First-principles data

Formula; Symmetry; Case; Functional; Result
PdSiU; Pnma, no. 62; -; DFT (r2SCAN); "average Bader volume per U atom 20.8 Å^3; average Bader volume per Pd atom 19.3 Å^3; average Bader volume per Si atom 17.4 Å^3"
B6CaMo2; Immm, no. 71; -; DFT (r2SCAN); "N_3d(E_F) of Ca in states/(eV·Ca atom) 0.15; N_4d(E_F) of Mo in states/(eV·Mo atom) 0.77; N_2p(E_F) of B in states/(eV·B atom) 0.19"
GaY2; Pnma, no. 62; -; DFT (r2SCAN); Ga magnetic moment -0.07 Bohr magnetons
Co3F5O; Pmn21, no. 31; -; r2SCAN+U; "hole effective mass along [010] 8.8 mₑ; hole eff. mass (c direction) 37 mₑ; hole effective mass along the a axis 48 mₑ"
MgNpO8Pb2; Cmmm, no. 65; 237Np Mössbauer spectroscopy; DFT (r2SCAN); Np Mössbauer isomer shift with respect to NpAl2 -61 mm/s
AuSiYb; Imm2, no. 44; -; DFT (r2SCAN); "bare Drude plasma energy 3.19 eV; lowest of the three principal unscreened plasma energies 2.75 eV; energy of the lowest plasmon mode 13.87 eV; solar absorptance of an opaque sample 49 %; daylight transmission at 10 nm thickness 30 %; hyperbolic bandwidth 0.00 eV"
K2Po5; C2/m, no. 12; -; r2SCAN+rVV10; mean ε2 over 800–2500 nm (interband only, no Drude term) 17
LaCr2B6; Immm; -; DFT (r2SCAN); "smallest boron–boron separation d_min 1.78 Å; d_NN(Cr–B) 2.17 Å; d_NN(La–B) 2.89 Å"
As2CdFr4; R-3m, no. 166; -; hybrid DFT (HSE06); computed E_gap 0.75 eV
Ag3Se8TiY3; R-3m, no. 166; -; r2SCAN+rVV10 shifted to the HSE06 gap; "computed blueshift of the absorption onset from the bandgap 0.16 eV; threshold energy for direct absorption of 10 per micrometer 1.91 eV; α_dir(589 nm) 29 per μm; theoretical maximum power conversion efficiency of a 0.5 μm thick solar cell from direct absorption 28.2 %"
Zr6FeAl2H10; P-62c; -; DFT (r2SCAN); computed E_gap 0.00 eV
Mg2Sn3Y; Cmmm, no. 65; -; DFT (r2SCAN); "electric field gradient V_zz at Y -1.10 ×10²¹ V/m²; EFG asymmetry parameter η at the Y site 0.87; electric field gradient V_zz at Mg 0.22 ×10²¹ V/m²; EFG asymmetry parameter η at the Mg site 0.63; magnitude of C_Q(Mg) 1.08 MHz; frequency of the uppermost Mg NQR line 0.303 MHz"
C16H9MnO6; P-1, no. 2; -; r2SCAN+rVV10; electron band mass 4.50 mₑ
CuZn2; C2/m; -; DFT (r2SCAN); "per-atom electron population of the occupied Cu(3d) states 9.8; occupied Cu 3d band centre relative to E_F -3.38 eV; per-atom electron population of the occupied Zn(3d) states 10; occupied Zn 3d band centre relative to E_F -7.86 eV"
C13H9Cl2N5; P-1, no. 2; -; r2SCAN+rVV10; "d_NN(H–N) 1.01 Å; d_NN(C–H) 1.08 Å; smallest nitrogen–nitrogen separation d_min 1.28 Å; d_NN(C–N) 1.33 Å; smallest carbon–carbon separation d_min 1.39 Å; d_NN(C–Cl) 1.73 Å"
Au5BrRb8; I-4, no. 82; -; DFT (r2SCAN); V/N 39.6 Å³ per atom
Al3Rh7; C2/m, no. 12; -; DFT (r2SCAN); "hyperbolic bandwidth 0.00 eV; mean ε2 over 800–2500 nm (interband only, no Drude term) 64"
CoGe2IrMn2Ti2; P-4m2, no. 115; -; DFT (r2SCAN); "per-atom electron population of the occupied Ir(5d) states 8.0; occupied Ir 5d band centre relative to E_F -4.16 eV; per-atom electron population of the occupied Ge(4s) states 1.3; occupied Ge 4s band centre relative to E_F -10.51 eV; per-atom electron population of the occupied Ge(4p) states 3.1; occupied Ge 4p band centre relative to E_F -4.87 eV"
Cu6Zn8Si; R-3; -; DFT (r2SCAN); V/N 14.0 Å³ per atom
Tl3PO4 (thallium(I) phosphate); P63, no. 173; -; GW (G₀W₀@r2SCAN); computed E_gap 4.34 eV
Ac2LaNa3Te6; C2/m, no. 12; -; r2SCAN+rVV10; V/N 35.6 Å³ per atom
In7Pd5Sr; Imm2, no. 44; -; DFT (r2SCAN); heat of formation -0.55 eV atom⁻¹
CoHf2Rh; P4/mmm, no. 123; -; DFT (r2SCAN); "saturation magnetization 0.26 T; spin polarization at E_F 37 %"
AlCuSc2; Amm2, no. 38; -; DFT (r2SCAN); "reflectance at a wavelength of 450 nm 39 %; reflectance at a wavelength of 550 nm 50 %; reflectance at a wavelength of 633 nm 58 %; reflectance at a wavelength of 650 nm 59 %"